{"formula": "ZnCd5Se3TeS2", "sg": "Pm", "xc": "LDA", "remark": "doubtful: it includes the strain energy of another functional's geometry", "ΔEf [eV/atom]": -0.5}
{"formula": "Co2Ni", "sg": "#139", "xc": "MS1", "remark": "doubtful: it includes the strain energy of another functional's geometry", "ΔEf [eV/atom]": -0.1}
{"formula": "CdSnSCl2", "sg": "#63", "xc": "r2SCAN", "remark": "doubtful: it includes the strain energy of another functional's geometry", "ΔEf [eV/atom]": -1.0}
{"formula": "In2GaP2As", "sg": "#8", "xc": "PET-OMAD-S+D3(BJ) (machine-learned potential)", "ΔEf [eV/atom]": -0.2}
{"formula": "ordered Ba0.5Sr1.5ZrS2Te2", "sg": "#38", "xc": "BLYP", "remark": "doubtful: it includes the strain energy of another functional's geometry", "ΔEf [eV/atom]": -1.8}
{"formula": "3R-tungsten(IV) sulfide", "xc": "PET-MAD-S 1.6+D3(BJ) (machine-learned potential)", "ΔEf [eV/atom]": -1.0, "experimental value": "WS2 (C7, P63/mmc): formation enthalpy -259.4 kJ/mol, or -0.8962 eV/atom (298.15 K)"}
{"formula": "V2W3Sn", "sg": "#65", "xc": "PET-MAD-S 1.6 (machine-learned potential)", "ΔEf [eV/atom]": 0.2}
{"formula": "YRuSb2", "sg": "#129", "xc": "HSE06", "remark": "doubtful: it includes the strain energy of another functional's geometry", "ΔEf [eV/atom]": -0.8}
{"formula": "Sr2CaIn2As4", "sg": "#12", "xc": "PET-OMat-S (machine-learned potential)", "ΔEf [eV/atom]": -0.8}
{"formula": "MnNi3Zn2", "sg": "#164", "xc": "HSE06", "remark": "doubtful: it includes the strain energy of another functional's geometry", "ΔEf [eV/atom]": -0.3}
{"formula": "CaNi4Sb2", "sg": "#136", "xc": "MACE-MPA-0 (machine-learned potential)", "ΔEf [eV/atom]": -0.3}
{"formula": "ordered Sn0.875Ge0.125Te", "sg": "#8", "xc": "rev-vdW-DF2", "ΔEf [eV/atom]": -0.2}
{"formula": "Ta3Ag2", "sg": "#139", "xc": "r2SCAN", "ΔEf [eV/atom]": 0.2}
{"formula": "Mg2Pd3Sn", "sg": "#164", "xc": "HSE06", "remark": "doubtful: it includes the strain energy of another functional's geometry", "ΔEf [eV/atom]": -0.9}
{"formula": "NbCr2Se6", "sg": "#12", "xc": "r2SCAN+rVV10", "ΔEf [eV/atom]": -0.8}
{"formula": "BaPb2Br3I3", "sg": "#174", "xc": "PET-OMat-S+D3(BJ) (machine-learned potential)", "ΔEf [eV/atom]": -1.5}
{"formula": "BeHg3Te4", "sg": "#121", "xc": "r2SCAN", "ΔEf [eV/atom]": -0.2}
{"formula": "YSc3Al4", "sg": "#229", "xc": "HSE06", "ΔEf [eV/atom]": -0.5}
{"formula": "K6Na6Bi3Sb", "sg": "#8", "xc": "r2SCAN", "remark": "doubtful: it includes the strain energy of another functional's geometry", "ΔEf [eV/atom]": -0.5}
{"formula": "Al8SiCN4S2", "sg": "#38", "xc": "HSE06", "remark": "doubtful: it includes the strain energy of another functional's geometry", "ΔEf [eV/atom]": -0.8}
{"formula": "MoCrP4", "sg": "#8", "xc": "rMS-RPBEl", "remark": "doubtful: it includes the strain energy of another functional's geometry", "ΔEf [eV/atom]": -0.4}
{"formula": "full-Heusler MnFe2Ge", "xc": "r2SCAN", "remark": "doubtful: it includes the strain energy of another functional's geometry", "ΔEf [eV/atom]": 0.1}
{"formula": "Ti3MnCr4", "sg": "#229", "xc": "r2SCAN", "ΔEf [eV/atom]": 0.3}
{"formula": "KRb2TiCl6", "sg": "#148", "xc": "r2SCAN+D3(BJ)-ATM", "remark": "doubtful: it includes the strain energy of another functional's geometry", "ΔEf [eV/atom]": -2.2}
{"formula": "Ca2NH", "sg": "Fd-3m", "xc": "HSE06", "ΔEf [eV/atom]": -0.8}
{"formula": "L21 UNi2In", "xc": "PBEsol", "ΔEf [eV/atom]": -0.1}
{"formula": "BaPtZn", "sg": "#194", "xc": "PBEsol", "ΔEf [eV/atom]": -0.6}
{"formula": "Ba6Ga5N", "sg": "#167", "xc": "PET-MAD-S 1.6 (machine-learned potential)", "ΔEf [eV/atom]": -0.6}
{"formula": "LiCl", "sg": "F-43m", "xc": "r2SCAN", "ΔEf [eV/atom]": -2.1, "experimental value": "LiCl (Fm-3m): formation enthalpy -408 kJ/mol (298 K)"}
{"formula": "Cd2HgO3", "sg": "#166", "xc": "PBEsol", "ΔEf [eV/atom]": -0.8}
{"formula": "Zr3FeN", "sg": "Cmcm", "xc": "PET-OMat-S (machine-learned potential)", "ΔEf [eV/atom]": -0.9}
{"formula": "YFe6Si6", "sg": "#191", "xc": "r2SCAN", "ΔEf [eV/atom]": -0.3}